Task: estimate the r2SCAN+rVV10 result for tetragonal BiP2Sr5 in I4/mcm.
Answer: bulk modulus K 37 GPa

Q: What does r2SCAN+rVV10 give for hexagonal AgBa4RhZn2 in P-6m2?
A: The bulk modulus K is 18 GPa.

Task: estimate the r2SCAN+rVV10 result for orthorhombic CsLaTe3Zn in Cmcm.
Answer: bulk modulus K 20 GPa

Q: What does DFT-r2SCAN give for orthorhombic AlO5ScSr2 in Ima2?
A: The bulk modulus K is 121 GPa.

Task: estimate the r2SCAN+U result for monoclinic BHO9P2RbV in P21/c.
Answer: bulk modulus K 46 GPa